KAlSi3O8 (P-1): calculated and measured properties

Static dielectric constant
- calculated, DFT (r2SCAN): 5.16
- lab: 5.6 (microcline)
- lab: 5.48 (microcline, 298 K)

Lattice thermal conductivity at 300 K
- calculated, Slack's formula on r2SCAN's elastic constants: 1.9 W/(m K)
- calculated, Boltzmann equation in r2SCAN: 2.2 W/(m K)
- calculated, Boltzmann equation in the hybrid HSE06, by the Boltzmann equation in HSE06: 2.36 W/(m K)
- lab: 2.49 W/(m K) (thermal conductivity, microcline, polycrystal, 298 K, mineral aggregate, average over orientations)
- lab: 2.6 W/(m K) (thermal conductivity, microcline, bulk average, natural mineral, from water-saturated powder, needle probe)
- lab: 2.3 W/(m K) (thermal conductivity, microcline, 298 K, average of literature measurements, mostly 20-35 C)

Density
- calculated, hybrid DFT (HSE06): 2.51 g/cm³
- calculated, DFT (r2SCAN): 2.54 g/cm³
- calculated, DFT (PBEsol): 2.53 g/cm³
- calculated, r2SCAN0: 2.58 g/cm³
- lab: 2.56 g/cm³ (microcline, single crystal, 298 K)

Shear modulus
- calculated, DFT (PBEsol): 28 GPa
- calculated, DFT (r2SCAN): 31 GPa
- lab: 28.1 GPa (microcline, 298 K, isotropic aggregate)
- lab: 27.2 GPa (microcline, literature value used as rock-model input)

Transverse speed of sound
- calculated, r2SCAN, from the elastic constants: 3.48 km/s
- calculated, DFT (r2SCAN): 3.48 km/s
- lab: 3260 m/s, or 3.26 km/s (microcline, isotropic average, natural mineral)

Bulk modulus
- calculated, DFT (r2SCAN): 64 GPa
- calculated, DFT (PBEsol): 58 GPa
- lab: 55.4 GPa (microcline, 298 K, adiabatic, Voigt-Reuss-Hill average)